r2SCAN+rVV10 predicts that BaTiO$_3$ in the perovskite structure with 1 Bi and 1 Sc substituting for Ba and Ti, respectively, per 8 f.u. (one quasi-random cell, stress-free, space group R3m) (remark: not checked against measurements) has a calculated energy gap of 3.00 eV.

detailed balance with unit sticking on r2SCAN+rVV10//rev-vdW-DF2 predicts that cyclo-[CH$_2$CH$_2$CH$_2$CH$_2$CH$_2$] on Si-terminated Mo$_5$Si$_3$(110) (remark: the same calculation in rev-vdW-DF2 missed its lab check on binding energies) has a log10 k$_{des}$ (s⁻¹) at 200 °C of 11.1, a log10 k$_{des}$ (s⁻¹) at 300 °C of 11.8 and a log10 k$_{des}$ (s⁻¹) at 400 °C of 12.3.

RPBE//rev-vdW-DF2 predicts that Al(CH$_3$CH(CH$_2$)CH$_3$)2(Me-amd) on Al/Ru-terminated RuAl(110) (Me-amd: N,N'-dimethylacetamidinate) (remark: the same calculation in rev-vdW-DF2 missed its lab check) has an adsorbate binding energy (negative = attractive) of 0.33 eV and a ΔE$_{form}$ (ref. Al(s), CH$_4$(g), NH$_3$(g), H$_2$(g)) of 11.16 eV.

harmonic transition-state theory on RPBE//rev-vdW-DF2 predicts that the loss of one H atom from adsorbed HCOOH to the Ru(0001) surface, leaving HCOO* and H*, at a PF$_3$ precoverage of 2.9 per nm² (1.02 nm² cell) (remark: any barrier to entering the layer is left out) has a decadic logarithm of the reactive sticking coefficient at 300 °C in the absence of blocking by the layer of -4.6.

r2SCAN+rVV10 gives the W_4 cluster on α-cristobalite SiO$_2$(101) (4.9 Si-H/nm²) (lowest heaped or upright form) a minimum W–W distance within the cluster of 2.27 angstrom, a shortest bond length to surface O of 2.33 angstrom, a net Bader charge of the cluster of 0.21 e, a Hirshfeld net spin population N↑ − N↓ of the cluster of 0.1 μ_B and an adhesion energy from a single-point free-cluster reference at the supported geometry (positive if bound) of 1.35 eV.

HISS gives an N vacancy near the interface of Si3N4 on GaN(1-100) (1.3 Å into the amorphous Si3N4 from interface 2, at a site bonded to 3 Si) (remark: one site in one model; a metastable level in HSE06; not converged with the cell's size; the same calculation in HSE06 missed its lab check) a Fermi level position above the GaN VBM where the stable charge state changes between 0 and -1 of 4.02 eV.

PBE0-D3(BJ)//ωB97X-D3(BJ) gives the gas-phase protolysis Pt(CH3)2(cod) + HN(CH3)2 → Pt(N(CH3)2)(CH3)(cod) + CH4 (cod: 1,5-cyclooctadiene) (remark: the same calculation in ωB97M-V missed its lab check on transition metals' reaction enthalpies) a 298 K reaction enthalpy of -3.3 kJ mol⁻¹.

r²SCAN gives the Y-P pair (Y$_{Zr}$–P$_{Si}$) in zircon-type ZrSiO$_4$ (charge 0, C2v symmetry, local vibrational mode: the only one) (remark: its lab check passed, but had no case like this; may lie within the host's longitudinal optical band) a harmonic frequency ω of 1129 cm⁻¹.